We ran DFT-r2SCAN on Pb3Ga3Ge2SbO14 in No. 150 and found that its calculated widest gap in the density of states around EF is 3.091 eV and its calculated energy gap between occupied and unoccupied states is 3.091 eV. We ran DSH on a P_Te center (site 2 of 2) in RbTe in No. 189 (1 in 18) (remark: doubtful: the cells may differ in a second way, such as a distortion that only some of them made, so their differences needn't come from the stated change) and found that its calculated widest gap in the density of states around EF is 0.503 eV, its calculated energy gap between occupied and unoccupied states is 0.503 eV, its net μ_spin per cell is 1 μ_B and its highest spin magnetic moment among all atomic sites is 0.304 μ_B. We ran HSE06+D3(BJ) on Cd substituting for S (site 1 of 2) in S in P3221 (3.7% Cd) (remark: doubtful: the cell isn't fully relaxed) and found that its calculated widest gap in the density of states around EF is 2.445 eV and its calculated energy gap between occupied and unoccupied states is 2.445 eV. Measurements on undoped S (Fddd) find a band gap of 2.65 eV (direct). When Mg2Cd4Se3Te3 in No. 8 is calculated with DFT-r2SCAN, the calculated widest gap in the density of states around EF is 1.142 eV and the calculated energy gap between occupied and unoccupied states is 1.142 eV.